1. L10 VIr (P4/mmm), +1.5% biaxial strain in the (001) plane: PET-OMat-S (machine-learned potential) elastic strain energy 7.281 meV atom⁻¹, direction-averaged in-plane stress σ_ip (positive for tension) 5.717 GPa
2. RuO2 (P42/mnm), at 4.5 GPa: DFT (PBE) ΔV/V -1.706 %
3. WZrS4, sheet: MS2 computed E_gap 0.00 eV
4. Hf2S3Se (P3m1): PBE+D3(BJ) ΔH_f -1.61 eV per atom